PBE gives LiSr4As2Te (I4/mcm) a net magnetic moment μ of 0.12 μ_B/atom.
r2SCAN predicts that Mn3HF5 (No. 31) has a ρ of 3.86 g/cm3, an energy relative to competing phases of 29 meV atom⁻¹ and an energy of cohesion of 4.21 eV per atom.
r²SCAN+rVV10 predicts that NbNBr (R-3m) has a net magnetic moment μ of 0.00 μ_B/atom.
HSE06 predicts that Cd2F (No. 164) has a calculated VBM–CBM gap of 0.00 eV.
r²SCAN+rVV10 gives RuOClF2 (P42/mnm) a site magnetic moment (max.) of 1.17 μB, a spontaneous magnetization of 0.00 T and a lowest energy among non-FM spin configurations, referenced to FM of -205.4 meV per magnetic atom.
r2SCAN predicts that Na2LiPO4 (No. 36) has a high-frequency dielectric constant ε∞ (r2SCAN) of 2.27.
r2SCAN gives TlCuFeSe2 (No. 119) a ρ of 7.20 g/cm3, an energy relative to competing phases of 45 meV atom⁻¹ and an energy of cohesion of 3.49 eV per atom.
LDA gives KZnBi (P-6m2) a net magnetic moment μ of 0.00 μ_B/atom.